Calculated properties

| Crystal | Symmetry | System | Theory | Remark | Result | experiment |
|---|---|---|---|---|---|---|
| YSc4InN6 | Cm | +1.2% shear strain between [010] and [001] | HSE06 | - | computed Eg 1.68 eV | - |
| HfTiO4 | Cm | +1% uniaxial strain along [010] | PBE | - | maximum distance from O to its first-shell neighbors 2.359 Å; mean transverse strain ε_trans -0.268 % | - |
| BaPbSn2O6 | P4/mmm | - | PBE | - | mean atomic volume 14.4 A^3/atom | - |
| GaAl11 | Amm2 | - | PET-OMat-S (machine-learned potential) | - | E_form 0.02 eV/atom | - |
| Pt3Fe | Pm-3m | at the lattice parameters of Ni3Fe | MACE-MPA-0 (machine-learned potential) | - | compression modulus 892 GPa | - |
| Pb3MgS4 | R-3m | - | LDA | - | mean atomic volume 23.4 A^3/atom | - |
| Ba2ZrTiO6 | Pmm2 | - | rigid-ion Morse (force field) | - | mean atomic volume 13.8 A^3/atom | - |
| NaAlSi | P4/nmm | - | r2SCAN | - | density of states N(E) averaged over approximately EF ± 0.2 eV 0.096 states/eV per atom | - |
| SnTi4C3Ge2 | P3m1 | - | PBEsol | - | E_form 0.11 eV/atom | - |
| NaCuMgTe2 | P-4m2 | - | SCAN | - | hole conductivity effective mass (directional harmonic mean) 0.439 mₑ | - |
| Hf4ZrN5 | I4/mmm | -1% biaxial strain in the (001) plane | LAK | - | density of states N(E) averaged over approximately EF ± 0.2 eV 0.286 states/eV per atom | - |
| NbW3Si4 | Pmm2 | - | PBEsol | - | density of states N(E) averaged over approximately EF ± 0.2 eV 0.413 states/eV per atom | - |
| K2CdF2Cl2 | P4/mmm | - | LDA | - | effective mass of electrons 0.42 mₑ | - |
| Si2GeSn | P3m1 | - | PBE | - | mean atomic volume 24.5 A^3/atom | - |
| NbNiAl2 | I-4m2 | +3% biaxial strain in the (001) plane | PBE | - | density of states N(E) averaged over approximately EF ± 0.2 eV 0.841 states/eV per atom; energy difference ΔE with respect to the unstrained lattice 15.35 meV atom⁻¹; mean in-plane stress (negative in compression) 5.229 GPa | - |
| Sr2AlNbO6 | P4/mmm | -1% equibiaxial strain in (100) | r2SCAN | - | energy difference ΔE with respect to the unstrained lattice 2.899 meV atom⁻¹; mean in-plane stress (negative in compression) -3.948 GPa | - |
| La3ScO6 | R3 | - | PBE0 | - | computed Eg 5.80 eV | - |
| HfTaC2 | R-3m | - | r2SCAN | - | volumetric mass density 13.59 g cm⁻³; mean nearest-neighbour (NN) spacing 2.258 Å; lattice parameter a 3.208 Å; lattice parameter c 15.78 Å; mean distance d_avg of the 6 nearest atoms from the Ta site 2.245 Å | Ta0.5Hf0.5C (alloy, rock salt, Fm-3m): density = 13.6 g/cm³ (X-ray diffraction) |
| CsCl-type ScPt | - | - | PET-OMAD-S (machine-learned potential) | - | polycrystalline longitudinal sound velocity 4.078 km/s; S-wave velocity of the polycrystalline material 1.882 km/s; Debye temperature from elastic constants 244.0 K | Debye temperature = 227 K (CsCl type, calorimetric, extrapolated to 0 K) |
| ScInNb2S4Se4 | - | nanosheet, biaxial in-plane strain ε = +1% | PBE | - | mean nearest-neighbour (NN) spacing 2.504 Å; thickness between the outermost atoms 3.098 Å; shortest S–X distance (X in the first shell) 2.347 Å; maximum distance from S to its first-shell neighbors 2.755 Å | - |
| Sb2S2Te | I4/mmm | - | PBEsol | doubtful | density of states N(E) averaged over approximately EF ± 0.2 eV 0.148 states/eV per atom | - |
| GeSi2O6 | C222 | +1.2% biaxial strain in the (001) plane | PBEsol | - | lattice parameter a 5.205 Å; unit-cell parameter b 9.153 Å; lattice parameter c 5.581 Å; volumetric mass density 2.808 g cm⁻³; mean nearest-neighbour (NN) spacing 1.633 Å; shortest Si–X distance (X in the first shell) 1.618 Å | - |
| MoSn | P213 | - | WC | doubtful: it includes the strain energy of another functional's geometry | E_form 0.24 eV/atom | - |
| LiEu2Ge2 | P4/mbm | - | PBE+U | - | E_form -0.49 eV/atom | - |
| YScTa2O8 | Cm | - | r2SCAN | doubtful: it includes the strain energy of another functional's geometry | E_form -3.41 eV/atom | - |
| TiNbNi4Al2 | R-3m | on the lattice of TiNbRu4Al2 | PBEsol | - | density of states N(E) averaged over approximately EF ± 0.2 eV 0.905 states/eV per atom | - |
| ordered W0.5Mo0.5S2 | P-6m2 | at the lattice parameters of WMoSe4 | optB88-vdW | without LO-TO splitting | highest optical phonon frequency at Γ 425 cm-1 | - |
| ordered Sn0.5Ge0.5Se | Cmc21 | - | rev-vdW-DF2 | - | volumetric mass density 5.615 g cm⁻³; mean nearest-neighbour (NN) spacing 2.693 Å; lattice parameter a 5.866 Å; unit-cell parameter b 5.906 Å; lattice parameter c 11.93 Å; average distance from the Se site to the atoms in its nearest-neighbour shell 2.716 Å | - |
| SnGeSiS6 | Cc | -2% equibiaxial strain in (001) | HSE06@PBE | - | computed smallest direct gap 2.894 eV | - |
| RuCoNiSi6 | P3m1 | P = 4.5 GPa | PBEsol | - | lattice parameter a 3.797 Å; lattice parameter c 9.475 Å; volumetric mass density 5.435 g cm⁻³; mean nearest-neighbour (NN) spacing 2.301 Å; shortest Ni–X distance (X in the first shell) 2.316 Å; maximum distance from Ni to its first-shell neighbors 2.337 Å | - |
| ordered Mg0.5Zn0.5Cu3 | P4/mmm | -0.8% equibiaxial strain in (110) | r2SCAN | - | strain perpendicular to the (110) plane 0.622 % | - |
| ZrTl | P4/nmm | on the lattice of ZrAg | rev-vdW-DF2 | - | density of states N(E) averaged over approximately EF ± 0.2 eV 1.075 states/eV per atom; average electron speed at the Fermi level 3.115 10⁵ m/s | - |